DFT results

Q: What does r2SCAN+rVV10 give for bis(ethylcyclopentadienyl)ruthenium adsorbed on a full inhibitor layer of butanoic acid (bound by nPrCOOH + NH2* → C4H7O2* + NH3; 4.3 per nm²) on amorphous Si3N4 with 4.3 NH2 and 4.3 NH per nm² (1.16 nm² cell) (remark: one patch of a glass that a learned potential made; the slab has a lower form)?
A: The minimum Ru(molecule)–H(inhibitor) distance is 3.06 Å, the vertical position of the precursor's Ru atom relative to the topmost non-hydrogen atom of the unperturbed layer, positive above is 1.1 Å and the net QTAIM (Bader) charge of the adsorbed species is 0.02 e.

Q: What does r2SCAN+rVV10 give for RuO4 adsorbed on a full inhibitor layer of butanoic acid (bound by nPrCOOH → C4H7O2* + ½ H2; 6.1 per nm²) on bare Cu(111) surface (supercell area of 1.48 nm²) (remark: it binds more strongly between the inhibitors; the adsorbed precursor is ionized, so this holds only at about one per cell)?
A: The minimum Ru(molecule)–H(inhibitor) distance is 2.86 Å, the vertical position of the precursor's Ru atom relative to the topmost non-hydrogen atom of the unperturbed layer, positive above is 1.5 Å and the net QTAIM (Bader) charge of the adsorbed species is -0.46 e.